Computed values

r2SCAN+rVV10 gives Bi5Sn2In5 in C2/m a principal plasma energy ratio ħω_p,mid/ħω_p,max of 0.94, a solar absorptance αs (flat surface) of 18 %, a luminous transmittance in daylight (200 nm film) of 0.00 %, a −ε′/ε″ (555 nm) of 1.16, a R(555 nm) of 78 % and a ΔR between polarizations at 555 nm of 8 points. r²SCAN gives Ti3HfC4 in Pm-3m a principal plasma energy ratio ħω_p,mid/ħω_p,max of 1, a solar absorptance αs (flat surface) of 49 %, a luminous transmittance in daylight (10 nm film) of 26 %, a −ε′/ε″ (633 nm) of 0.00, a R(633 nm) of 47 % and a ΔR between polarizations at 633 nm of 0 points. r²SCAN gives In2Pd2Mg in P-3m1 a principal plasma energy ratio ħω_p,mid/ħω_p,max of 0.98, a solar absorptance αs (flat surface) of 35 %, a luminous transmittance in daylight (10 nm film) of 41 %, a −ε′/ε″ (633 nm) of 0.26, a R(633 nm) of 38 % and a ΔR between polarizations at 633 nm of 40 points. r²SCAN predicts that Nb4GaS8 in F-43m has a principal plasma energy ratio ħω_p,mid/ħω_p,max of 1, a solar absorptance αs (flat surface) of 69 %, a luminous transmittance in daylight (10 nm film) of 44 %, a −ε′/ε″ (633 nm) of 0.00, a R(633 nm) of 33 % and a ΔR between polarizations at 633 nm of 0 points. r²SCAN gives Ga3Co2Th in P6/mmm a principal plasma energy ratio ħω_p,mid/ħω_p,max of 0.93, a solar absorptance αs (flat surface) of 41 %, a luminous transmittance in daylight (200 nm film) of 0.00 %, a −ε′/ε″ (555 nm) of 0.01, a R(555 nm) of 51 % and a ΔR between polarizations at 555 nm of 7 points. r2SCAN+rVV10 predicts that CuYSb2 in P4/nmm has a principal plasma energy ratio ħω_p,mid/ħω_p,max of 1, a solar absorptance αs (flat surface) of 45 %, a luminous transmittance in daylight (200 nm film) of 0.00 %, a −ε′/ε″ (555 nm) of 0.00, a R(555 nm) of 49 % and a ΔR between polarizations at 555 nm of 4 points. r²SCAN gives TaLa4N5 in I4/m a principal plasma energy ratio ħω_p,mid/ħω_p,max of 0.80, a solar absorptance αs (flat surface) of 62 %, a luminous transmittance in daylight (200 nm film) of 7 %, a −ε′/ε″ (555 nm) of 0.00, a R(555 nm) of 23 % and a ΔR between polarizations at 555 nm of 0 points. r²SCAN gives AuRhNb6 in Pm-3 a principal plasma energy ratio ħω_p,mid/ħω_p,max of 1, a solar absorptance αs (flat surface) of 31 %, a luminous transmittance in daylight (10 nm film) of 12 %, a −ε′/ε″ (633 nm) of 0.22, a R(633 nm) of 65 % and a ΔR between polarizations at 633 nm of 0 points. r2SCAN+rVV10 gives MnZrSi in Pnma (remark: only rough, in a semimetal) a principal plasma energy ratio ħω_p,mid/ħω_p,max of 0.80. r²SCAN predicts that PbCoSi in F-43m has a principal plasma energy ratio ħω_p,mid/ħω_p,max of 1, a solar absorptance αs (flat surface) of 43 %, a luminous transmittance in daylight (200 nm film) of 0.00 %, a −ε′/ε″ (555 nm) of 0.33, a R(555 nm) of 59 % and a ΔR between polarizations at 555 nm of 0 points. r²SCAN gives PtGaGe in Pnma a principal plasma energy ratio ħω_p,mid/ħω_p,max of 0.90, a solar absorptance αs (flat surface) of 31 %, a luminous transmittance in daylight (10 nm film) of 22 %, a −ε′/ε″ (633 nm) of 0.52, a R(633 nm) of 66 % and a ΔR between polarizations at 633 nm of 19 points. r²SCAN gives Au3CaSi in P4/nmm a principal plasma energy ratio ħω_p,mid/ħω_p,max of 0.93, a solar absorptance αs (flat surface) of 36 %, a luminous transmittance in daylight (10 nm film) of 35 %, a −ε′/ε″ (633 nm) of 0.70, a R(633 nm) of 63 % and a ΔR between polarizations at 633 nm of 17 points. r2SCAN+rVV10 gives Fe7Co in Im-3m a principal plasma energy ratio ħω_p,mid/ħω_p,max of 1, a solar absorptance αs (flat surface) of 39 %, a luminous transmittance in daylight (10 nm film) of 24 %, a −ε′/ε″ (633 nm) of 0.04, a R(633 nm) of 53 % and a ΔR between polarizations at 633 nm of 0 points. r²SCAN gives AlTl2Ca7O2 in Cmmm a principal plasma energy ratio ħω_p,mid/ħω_p,max of 0.84, a solar absorptance αs (flat surface) of 55 %, a −ε′/ε″ (1550 nm) of 0.00, a R(1550 nm) of 45 % and a ΔR between polarizations at 1550 nm of 29 points. r²SCAN gives La2CCl in R-3m a principal plasma energy ratio ħω_p,mid/ħω_p,max of 1, a solar absorptance αs (flat surface) of 65 %, a luminous transmittance in daylight (10 nm film) of 66 %, a −ε′/ε″ (633 nm) of 0.00, a R(633 nm) of 24 % and a ΔR between polarizations at 633 nm of 10 points. r²SCAN gives Sr2Pt3Si5 in Ibam a principal plasma energy ratio ħω_p,mid/ħω_p,max of 0.90, a solar absorptance αs (flat surface) of 43 %, a luminous transmittance in daylight (10 nm film) of 35 %, a −ε′/ε″ (633 nm) of 0.11, a R(633 nm) of 50 % and a ΔR between polarizations at 633 nm of 6 points. r²SCAN gives Ti3ON in R3c a principal plasma energy ratio ħω_p,mid/ħω_p,max of 0.92, a solar absorptance αs (flat surface) of 45 %, a luminous transmittance in daylight (10 nm film) of 25 %, a −ε′/ε″ (633 nm) of 0.00, a R(633 nm) of 48 % and a ΔR between polarizations at 633 nm of 4 points. r²SCAN predicts that HfNb5C6 in C2/m has a principal plasma energy ratio ħω_p,mid/ħω_p,max of 0.99, a solar absorptance αs (flat surface) of 41 %, a luminous transmittance in daylight (10 nm film) of 46 %, a −ε′/ε″ (633 nm) of 0.19, a R(633 nm) of 46 % and a ΔR between polarizations at 633 nm of 2 points. r²SCAN gives Ga9Pt2Y3 in Immm a principal plasma energy ratio ħω_p,mid/ħω_p,max of 0.96, a solar absorptance αs (flat surface) of 42 %, a luminous transmittance in daylight (10 nm film) of 18 %, a −ε′/ε″ (633 nm) of 0.00, a R(633 nm) of 57 % and a ΔR between polarizations at 633 nm of 8 points. r²SCAN gives Nb5Si4 in P41212 a principal plasma energy ratio ħω_p,mid/ħω_p,max of 1, a solar absorptance αs (flat surface) of 39 %, a luminous transmittance in daylight (10 nm film) of 29.2 %, a −ε′/ε″ (555 nm) of 0.00, a R(555 nm) of 48 % and a ΔR between polarizations at 555 nm of 1 points. r²SCAN predicts that Bi6Al2Ca5 in Pbam has a principal plasma energy ratio ħω_p,mid/ħω_p,max of 0.84, a solar absorptance αs (flat surface) of 62 %, a luminous transmittance in daylight (200 nm film) of 0.00 %, a −ε′/ε″ (555 nm) of 0.00, a R(555 nm) of 40 % and a ΔR between polarizations at 555 nm of 5 points. r²SCAN gives Zr21S8 in I4/m a principal plasma energy ratio ħω_p,mid/ħω_p,max of 0.39, a solar absorptance αs (flat surface) of 44 %, a luminous transmittance in daylight (10 nm film) of 26 %, a −ε′/ε″ (633 nm) of 0.00, a R(633 nm) of 53 % and a ΔR between polarizations at 633 nm of 3 points. r²SCAN gives TaW2 in P63/mmc a principal plasma energy ratio ħω_p,mid/ħω_p,max of 0.90, a solar absorptance αs (flat surface) of 42 %, a luminous transmittance in daylight (200 nm film) of 0.00 %, a −ε′/ε″ (555 nm) of 0.00, a R(555 nm) of 54 % and a ΔR between polarizations at 555 nm of 1 points. r²SCAN predicts that Zr3AlC4 in Pm-3m has a principal plasma energy ratio ħω_p,mid/ħω_p,max of 1, a solar absorptance αs (flat surface) of 47 %, a luminous transmittance in daylight (10 nm film) of 38 %, a −ε′/ε″ (532 nm) of 0.00, a R(532 nm) of 41 % and a ΔR between polarizations at 532 nm of 0 points.